According to DFT-r2SCAN, trigonal AlCNSi in P3m1 has a powder d_eff of 3.41 pm/V, a maximum second-order NLO coefficient d for co-polarized fundamental and SH waves of 4.97 pm/V and a Miller's delta of 0.041 pm/V.
According to r²SCAN+U, rhombohedral CoInO6Sr3 in R-3c (at 300 K) has a frequency at 50% cumulative lattice thermal conductivity of 62 cm-1 and a frequency at 90% cumulative lattice thermal conductivity of 167 cm-1.